Computed values

Q: What does SG4 give for SnSi7C8 (space group Fmm2) (remark: doubtful: it includes the strain energy of another functional's geometry)?
A: The E<sub>form</sub> is -0.11 eV atom⁻¹.

Task: estimate the SevenNet-0 (machine-learned potential) result for Ni5Ga6 (space group Immm).
Answer: E<sub>form</sub> -0.39 eV atom⁻¹

Task: estimate the MS0 result for CuNi<sub>2</sub>W (space group P4/mmm) (remark: doubtful: it includes the strain energy of another functional's geometry).
Answer: E<sub>form</sub> 0.05 eV atom⁻¹

Q: What does r2SCAN give for ordered Cu<sub>2</sub>MgSi<sub>0.5</sub>Ge<sub>0.5</sub>S<sub>4</sub> (space group Amm2)?
A: The E<sub>form</sub> is -0.80 eV atom⁻¹.

Task: estimate the r2SCAN+D3(BJ) result for MgO<sub>4</sub>Os (space group Cmmm).
Answer: E<sub>form</sub> -1.75 eV atom⁻¹

Task: estimate the PBEsol result for MgNiSc<sub>2</sub> (space group P4/mmm).
Answer: E<sub>form</sub> -0.28 eV atom⁻¹

Task: estimate the LDA result for AlCoCu (space group P2<sub>1</sub>/m) (remark: doubtful: it includes the strain energy of another functional's geometry).
Answer: E<sub>form</sub> -0.13 eV atom⁻¹

Task: estimate the r2SCAN+SOC result for CuIn<sub>4</sub>Pt<sub>2</sub> (space group R-3m) (remark: doubtful: it includes the strain energy of another functional's geometry).
Answer: E<sub>form</sub> -0.39 eV atom⁻¹